Simulation summary

With r²SCAN+SOC, we obtain for CaTaNbRu3 (I4/mmm, No. 139) a formation energy from the elements of -0.29 eV/atom.